{"compound": "rhombohedral ordered Al0.5InGa0.5O3", "space_group": "R3, #146", "method": "DFT (PBE)", "remark": "doubtful: it includes the strain energy of another functional's geometry", "alloy formation enthalpy from the R3 parent compounds In3GaO6 and Al3GaO6 [meV/atom]": 48.07}